Computed values

formula & case & theory & remark & result \\
\hline
single Ga adatom on suspended graphene with a tetravacancy made by removing one C atom and its three neighbours, each of its 6 edge atoms terminated by one H & where the atom settles on the sheet & r2SCAN+rVV10 & - & Bader charge of Ga 0.54 e; Hirshfeld moment on Ga 0.01 Bohr magnetons; net magnetic moment (spin) 1 Bohr magnetons; nearest-neighbor Ga–C distance 2.45 Å \\
the reaction SiF2I2* → SiF2I* + I* on Ni-terminated δ-Ni2Si(100) (axes b < a < c) & - & optB88-vdW//rev-vdW-DF2 & the same calculation in rev-vdW-DF2 missed its lab check & activation energy (E$_a$) relative to the adsorbed reactant state 0.28 eV; transition-state energy relative to the gas-phase reactant -1.19 eV \\
reaction Ir(hfac)* → Ir(CF3C(O)CC(CF3)O)* + H* on Ir(111) & hfac: hexafluoroacetylacetonate & rev-vdW-DF2 & - & carbon-hydrogen distance in the activated complex (bond being broken) 1.50 Å; modulus of the imaginary harmonic frequency of the transition structure on a rigid slab 812 cm⁻¹; total net Bader charge of the adsorbed species in the TS geometry -0.39 e; ZPE correction to the forward barrier -0.22 eV \\
monoclinic HfO$_2$ & Ag interstitial (Ag$_{\mathrm{i}}$), minimum-energy geometry along the jump path & DFT (PBEsol) & a rival form or path lies close; the supercell may bias an open shell's anisotropy; not checked against measurements & lowest principal value of the defect elastic dipole, q = +2, Fermi energy at the valence-band maximum (expansion positive) 5.9 eV; P$_2$ (principal elastic dipole components ordered P$_1$ ≤ P$_2$ ≤ P$_3$, positive = expansive), q = +2, E$_F$ = E$_{VBM}$ 15.4 eV; largest principal value of the elastic dipole tensor in charge state +2 with the Fermi level at the VBM (positive for lattice expansion) 18.5 eV \\
gaseous GeH(NH2)3 & name: triaminogermane & ωB97X-D3(BJ) & - & Ge partial atomic charge (Hirshfeld) 0.46 e; Hirshfeld charge on the terminal H atom bonded to the central Ge -0.07 e; Hirshfeld charge per amido ligand -0.14 e \\
amorphous In-Ga-Zn oxide (In:Ga:Zn = 2:1:1) & O atom (bonded to 4 In at 2.14 to 2.55 Å), defect-free, quenched sample 4 & DFT (r2SCAN) & such values missed their lab check; a learned potential made the glass & C_Q(¹⁷O) 2.76 MHz; quadrupole asymmetry parameter η 0.72 \\
monoclinic (P21/c) HfO2 with Ca on 3.12% of the cation sites and compensating vacancies on 1.56% of the O sites & clamped to the polar phase's (111) plane at -1% biaxial strain, in its own lowest orientation, one quasi-random Hf31CaO63 cell & r2SCAN+rVV10 & not checked against measurements; the monoclinic phase is strongly distorted & average clamped static dielectric constant 21.8; low-frequency clamped dielectric constant normal to the film, long axis at about 55° and twofold axis at about 55° to the normal, normal within its acute angle 19.7; average high-frequency dielectric constant ε$_∞$ 4.51; smallest principal static relative permittivity, strain-clamped 15.0; middle eigenvalue of the static dielectric tensor at fixed strain 20.7; largest principal low-frequency dielectric constant, clamped (fixed strain) 29.7 \\
AlN(10-10), with one OH on each top Al and one H on each top N & surface O atom (bonded to Al, and to Hf of the adsorbate; accepting an H bond from N; level with the adsorbate-free surface's top heavy atom) beside the adsorbed product of the step O-H* + Hf(NMe2)4 → O-Hf(NMe2)3* + HNMe2, coverage 1.08 per nm² & HSE06 ΔSCF on r2SCAN+rVV10 geometries & its lab check passed, but had no case like this; the surface is metastable, as it has a lower form; the product may have lower forms & BE(O 1s) relative to E$_{vac}$ of the surface prior to adsorption (single-line experimental calibration) 534.46 eV \\
a-SiC:H with 42 at.% H (modeled as Si$_{40}$C$_{44}$H$_{60}$) & one NH3 molecule, at the transition state in the bottleneck of one cell, centered 1.47 Å from the nearest atom of the unperturbed glass, shortest contact H···H 1.58 Å & r2SCAN+rVV10 & the glass is a bond-switching model; a lower path may be missing & rigid-host harmonic ω$_{max}$ of the guest 3590 cm⁻¹; rigid-host harmonic frequency ω of guest mode 2 (in descending order of frequency) 3550 cm⁻¹; ω$_{harm}$ of the guest (3rd highest mode, fixed host) 3430 cm⁻¹; rigid-host harmonic frequency ω of guest mode 4 (in descending order of frequency) 1630 cm⁻¹; rigid-host harmonic frequency ω of guest mode 5 (in descending order of frequency) 1620 cm⁻¹; rigid-host harmonic frequency ω of guest mode 6 (in descending order of frequency) 1170 cm⁻¹ \\
W(110) with a (2×1) overlayer of 0.5 ML O in threefold hollow sites & full inhibitor layer of (dimethylamino)trimethylsilane (bound by SiMe3(NMe2) → SiC3H9* + C2H6N*), grafting density 1.2 molecules/nm², 1.70 nm² simulation cell & rev-vdW-DF2//r2SCAN+rVV10 & r2SCAN+rVV10 missed its lab check on layers' densities and losses; sensitive to the site & average reaction energy per molecule -1.57 eV; reaction energy of re-inserting the least stable molecule into the layer -1.44 eV \\
clean Pt(111) & reaction Ru(C6H6)(chd) → C12H13Ru* + H* (by C-H scission; Ru(C6H6)(chd) = (benzene)(1,3-cyclohexadiene)ruthenium), cell footprint 1.07 nm² & rev-vdW-DF2//r2SCAN+rVV10 & not checked against measurements; its electronic state is in doubt & E(adsorbed products) − E(separated reactants), with the surface annealed -2.61 eV \\
P21/c monoclinic phase of ZrO$_2$ with Sn dopants occupying 25% of cation sites & zero stress, one Zr$_{24}$Sn$_8$O$_{64}$ special quasirandom structure (SQS) & DFT (LDA) & not checked against measurements & average high-frequency dielectric constant ε$_∞$ 5.17 \\
gas-phase dissociative ionization e⁻ + tBuBr → CH3CBr(CH2)CH3⁺ (rearranged) + H + 2 e⁻ & parent molecule: tert-butyl bromide & r2SCAN-D4//ωB97X-D3(BJ) & - & thermodynamic threshold energy at 0 K 10.93 eV \\
thermal atomic layer deposition of Mo on Mo(321) from MoOCl$_4$ and N$_2$H$_4$, with MoOCl$_4$ dosed first & doses: 10 Pa for 2 s then 100 Pa for 10 s, with 5 s purges & a mean-field microkinetic model on optB88-vdW//rev-vdW-DF2 (worse than guessing on published processes) & this model missed its lab check; every site acts as a step edge in the model; saturation is unsure, as dense layers rebuild the surface; no growth of Mo, with solid MoO2 favoured; that may be false, as this functional puts deposition too far uphill; not yet steady & net per-cycle Mo growth at 100 °C 0.00 atoms/nm² \\
α-cristobalite SiO2(101) with 4.9 single silanols per nm² & band of the O-H stretch of OH bonded to Ru and Si (one mode per cell) at the reacting site after the step O-H* + RuCp2 → O-Ru(C5H5)* + CpH, 1.6 nm² cell & DFT (PBEsol) & not checked against measurements; the product may have lower forms & IR band intensity per simulation cell (electric field along the surface normal) 7.6 km/mol \\
single O$_2$ molecule in an interstitial position in amorphous 2:1 In-Zn oxide & site beside a cavity, triplet O$_2$ when q = 0, no metal–O bond at either end & DFT (r2SCAN) & a learned potential made the glass; not checked against measurements, and a related check on crystals missed; one site in one model & defect correlation energy U_eff 0.28 eV \\
[La(H$_2$O)$_9$]³⁺(aq) + F⁻(aq) ⇌ [LaF(H$_2$O)$_8$]²⁺(aq) + H$_2$O & - & r2SCAN-D4/SMD//B3LYP-D4 with no outer waters & the same calculation in ωB97M-V/SMD missed its lab check; the method's mean absolute error on like measurements is 8.8 log units & decadic logarithm of the complexation constant at 25 °C 15.9 \\
the gas-phase reaction AlH2(CF3) → AlH2 + CF3 & - & CCSD(T)//PBE0-D3(BJ) & not checked against measurements & BDE at 298 K 331.6 kJ/mol \\
amorphous In-Ga-Zn oxide (In:Ga:Zn = 2:1:2) & O atom (neighbours Zn at 1.92 Å (which has 4 O), Zn at 1.94 Å (4 O), In at 2.01 Å (4 O); 3.12 Å from the defect) at an O vacancy (charge +2; the missing O was bonded to 3 In; nearest metals In at 2.5 Å, In at 2.5 Å, In at 2.5 Å, In at 3.3 Å and Zn at 3.4 Å), 1 eV broadening, energy scale calibrated to ZnO's measured peak & r2SCAN with a full core hole & not checked against measurements; a learned potential made the glass; includes a lasting rearrangement of the glass & peak absorption cross section at the oxygen K edge (1st peak out of 2) 0.34 Mb; O K-edge XANES peak height (absolute cross section, 2nd of 2 peaks) 0.88 Mb \\
gas-phase ligand exchange Ru(CH3)Cp(CO)2 + SiH2Cl2 → RuCpCl(CO)2 + SiH2ClCH3 & - & PBE0-D3(BJ)//ωB97X-D3(BJ) & not checked against measurements; part of the path wasn't followed, so the barrier may be higher & enthalpy of activation at 298 K (singlet pathway, from separated reactants) 131.8 kJ/mol \\
uncovered amorphous InGaZnO$_4$ surface & etch step HF(g) → F (on 1 Ga) + H (on 1 O) (HF splitting its H-F bond, starting over Ga and O), simulation cell with a 1.16 nm² cross-section parallel to the surface & rev-vdW-DF2//r2SCAN+rVV10 & not checked against measurements; one patch of a glass that a learned potential made & adsorption energy E$_{ads}$ prior to reaction, with negative values for exothermic adsorption -0.45 eV; reaction energy referenced to the separated reactants -1.50 eV \\
Au(111) with 0.9 Br per nm² on its terrace & etch step *AuBr + *Br → AuBr2(g) (the Au is an adatom, and takes Br from the terrace), 1.16 nm² cell & rev-vdW-DF2//r2SCAN+rVV10 & not checked against measurements; a higher saddle may lie on the way; its electronic state is in doubt; the open-shell product is less sure & overall activation barrier including product desorption (maximum energy increase from any state to a subsequent one) 2.51 eV \\
amorphous Ta2O5 with 4.7 OH per nm² & reaction O-H* + HfCp(OMe)3 → O-Hf(OMe)3* + CpH (HfCp(OMe)3 = (cyclopentadienyl)trimethoxohafnium), 1.27 nm² cell & r2SCAN+rVV10 & this method missed its lab check on barriers; one patch of a glass that a learned potential made; the slab has a lower form & ΔE$_{TS}$ (vs. separated reactants) -1.25 eV \\
a shorted capacitor of tetragonal (P4mm) PbTiO3 (001) between SrO-ended SrNbO3(001) electrodes & 17 cation planes thick, ending in TiO2, cubic perovskite SrNbO3 strained to fit the film, abrupt single-domain model & r2SCAN+rVV10 & not checked against measurements & second in-plane principal strain ε$_2$ of the electrode lattice-matched to the film (tension positive) -3.7 %; electrode ε$_1$ (higher principal value, matched to film, tensile +) -3.7 % \\